DFT results

[scalar-relativistic r2SCAN] isolated Ar⁰–Sc⁰ atom pair, lowest-energy electronic solution found: energy of the second-lowest electron configuration found relative to the lowest at r = 1 Å = 0.17 eV, energy of the second-lowest electron configuration found relative to the lowest at r = 1.1 Å = 0.03 eV, energy of the second-lowest electron configuration found relative to the lowest at r = 1.2 Å = 0.36 eV, energy of the second-lowest electron configuration found relative to the lowest at r = 1.3 Å = 0.22 eV, energy of the second-lowest electron configuration found relative to the lowest at r = 1.4 Å = 0.16 eV, energy of the second-lowest electron configuration found relative to the lowest at r = 1.5 Å = 0.16 eV